Calculated properties

PET-OMAD-S (machine-learned potential) run on CdHgZnTe3 (space group #156) finished: formation energy = -0.29 eV/atom